First-principles data

r²SCAN predicts that Mo2O3 (Pbcn) has a density of 7.69 g/cm^3, a decomposition energy (negative if stable) of 115 meV atom⁻¹ and a cohesive energy Ec of 5.74 eV per atom.
r²SCAN predicts that LiNbMnAl (F-43m) has a density of 5.14 g/cm^3, a decomposition energy (negative if stable) of 149 meV atom⁻¹, a cohesive energy Ec of 3.78 eV per atom and a DOS at EF of 0.39 per eV per atom.
r2SCAN+rVV10 gives Ti2AsF (P4/mmm) a density of 5.25 g/cm^3, a decomposition energy (negative if stable) of 347 meV atom⁻¹, a cohesive energy Ec of 5.01 eV per atom and a DOS at EF of 0.73 per eV per atom.
r²SCAN predicts that NbVO5 (Cm) has a density of 4.35 g/cm^3, a decomposition energy (negative if stable) of 92 meV atom⁻¹ and a cohesive energy Ec of 6.24 eV per atom.
r²SCAN predicts that Heusler Co2FeIn has a density of 9.14 g/cm^3, a decomposition energy (negative if stable) of 150 meV atom⁻¹, a cohesive energy Ec of 4.09 eV per atom and a DOS at EF of 0.60 per eV per atom.
r²SCAN predicts that Ba2FeN (I4/mcm) has a density of 4.80 g/cm^3, a decomposition energy (negative if stable) of 53 meV atom⁻¹, a cohesive energy Ec of 3.77 eV per atom and a DOS at EF of 0.70 per eV per atom.
r²SCAN predicts that FrDy2AlO5 (R32) has a density of 7.74 g/cm^3 and a decomposition energy (negative if stable) of 59 meV atom⁻¹.
r²SCAN gives VNiC (Cmcm) a density of 7.42 g/cm^3, a decomposition energy (negative if stable) of 390 meV atom⁻¹, a cohesive energy Ec of 5.66 eV per atom and a DOS at EF of 0.68 per eV per atom.
r2SCAN+rVV10 predicts that MgMnTa2Se6 (Imm2) has a density of 7.01 g/cm^3, a decomposition energy (negative if stable) of 55 meV atom⁻¹, a cohesive energy Ec of 4.81 eV per atom and a DOS at EF of 0.22 per eV per atom.
r²SCAN gives In5B6 (C2/m) a density of 5.67 g/cm^3, a cohesive energy Ec of 4.25 eV per atom and a DOS at EF of 0.251 per eV per atom.
r²SCAN gives Au2RuO6 (P42/nnm) a density of 8.52 g/cm^3, a decomposition energy (negative if stable) of 94 meV atom⁻¹ and a cohesive energy Ec of 3.74 eV per atom.
r²SCAN gives FeAl2 (Fddd) (no spin) a density of 4.85 g/cm^3 and a cohesive energy Ec of 4.13 eV per atom.
r²SCAN predicts that NaAgSc2Se4 (R-3m) has a density of 4.95 g/cm^3, a decomposition energy (negative if stable) of 18 meV atom⁻¹ and a cohesive energy Ec of 4.31 eV per atom.
r²SCAN gives BiOF (P4122) a density of 6.72 g/cm^3 and a decomposition energy (negative if stable) of 116 meV atom⁻¹. Measurements on BiOF (zavaritskite, P4/nmm) find a density of 9 g/cm³ (measured specific gravity).
r2SCAN+rVV10 gives Zn2(CO3)S (P2) a density of 4.37 g/cm^3, a decomposition energy (negative if stable) of 37 meV atom⁻¹ and a cohesive energy Ec of 4.64 eV per atom.
r²SCAN predicts that Sr2Lu2O5 (Cmc21) has a density of 7.46 g/cm^3, a decomposition energy (negative if stable) of 55 meV atom⁻¹ and a cohesive energy Ec of 6.37 eV per atom.
r²SCAN predicts that B2S (I41/amd) has a density of 2.92 g/cm^3, a decomposition energy (negative if stable) of 212 meV atom⁻¹ and a cohesive energy Ec of 5.30 eV per atom.
r2SCAN+rVV10 gives Au(NO3)3 (Fmm2) (without spin polarization) a density of 3.27 g/cm^3 and a cohesive energy Ec of 3.56 eV per atom.
r2SCAN+U gives Sr2LaCoO5 (Pmma) a density of 6.02 g/cm^3 and a decomposition energy (negative if stable) of 13 meV atom⁻¹.
r²SCAN predicts that Ti2Zn3Ge (P63/mmc) has a density of 6.77 g/cm^3, a cohesive energy Ec of 3.23 eV per atom and a DOS at EF of 0.544 per eV per atom.
r²SCAN gives Cu3IrO5 (P-1) a density of 7.99 g/cm^3, a decomposition energy (negative if stable) of 81 meV atom⁻¹, a cohesive energy Ec of 4.42 eV per atom and a DOS at EF of 0.20 per eV per atom.
r2SCAN+rVV10 predicts that PtSnO (P-1) has a density of 12.10 g/cm^3, a decomposition energy (negative if stable) of 106 meV atom⁻¹, a cohesive energy Ec of 5.26 eV per atom and a DOS at EF of 0.22 per eV per atom.
r2SCAN+rVV10 gives ZrSn2O4 (P4/mmm) a density of 5.09 g/cm^3, a decomposition energy (negative if stable) of 118 meV atom⁻¹ and a cohesive energy Ec of 5.82 eV per atom.
r2SCAN+rVV10 predicts that Bi2SiS5 (Pna21) has a density of 4.82 g/cm^3, a decomposition energy (negative if stable) of 31 meV atom⁻¹ and a cohesive energy Ec of 3.70 eV per atom.